{"formula": "diamond(100)-(2×1), with one H on each dimer atom, after adsorbing 2.0 O per nm²", "case": "1.01 nm² slab cell", "xc": "r²SCAN+rVV10", "remark": "a rebuilt layer, which a real surface needn't reach; from a provisional projection", "mean ICOHP for O-C pairs where the added O binds to 2 C [eV]": -11.52, "avg. O-C bond order from ICOBI, added O on 2 C": 0.93}